formula, space group, theory, result
Sc8Zr4In, C2/m, DFT-r2SCAN, heat of formation -0.03 eV atom⁻¹
LiBaIrF6, P312, DFT-r2SCAN, number of electrons in occupied 5p states per Ba atom 5.9; centre of gravity of the occupied Ba 5p states with respect to the top of the valence band -11.83 eV; number of electrons in occupied 5d states per Ir atom 7.0; centre of gravity of the occupied Ir 5d states with respect to the top of the valence band -1.75 eV; number of electrons in occupied 2p states per F atom 5.7; centre of gravity of the occupied F 2p states with respect to the top of the valence band -5.01 eV
ZrTiCu2Ge4, P4mm, DFT-r2SCAN, DOS at the Fermi level 0.44 per eV per atom
YScRuPt, F-43m, DFT-r2SCAN, heat of formation -0.87 eV atom⁻¹